Computed values

With DFT-PBEsol, we obtain for MgHg₂PbTe₂S₂ (C2) a mean nearest-neighbour (NN) distance of tellurium for a coordination number of 4 of 2.870 Å and a mean nearest-neighbour (NN) distance of sulfur for a coordination number of 4 of 2.610 Å.
Calculations on ordered Zn₀.₂Cd₀.₈Se (R3m) with DFT-PBEsol yield an electron band mass of 0.05 m_e.
Calculations on ScAu4Al (F-43m) with DFT (LDA) yield a mean density of states in a window of roughly ±0.2 eV centred on EF of 0.326 states/eV per atom.
Calculations on cubic TaCsO₃ with DFT-PBEsol (remark: doubtful) yield a lowest q = 0 optical phonon frequency ν_opt (minus sign if imaginary) of -226.5 1/cm.
With MS-B86bl, we obtain for CuSrTeF (P4/nmm) a theoretical energy gap of 1.50 eV.
Calculations on SbAlPAs (Cc) (lattice fixed to that of TlAlPAs) with DFT-r2SCAN (remark: without LO-TO splitting) yield a top zone-centre optical mode of 459 1/cm.
With DFT-PBEsol, we obtain for Ga₂AuAgBa (Imm2) a formation energy from the elements of -0.46 eV atom⁻¹.
Calculations on AlGaIn₃Sb₅ (R3m) (shear strain of +3% between the [0001] and [11̄00] directions) with PET-OMAD-S (machine-learned potential) yield a total energy per atom referenced to zero strain of 1.730 meV per atom and a τ_shear of 0.568 GPa.